1. AuBa2 (space group Fm-3m): OFR2 volume 39.7 Å³/atom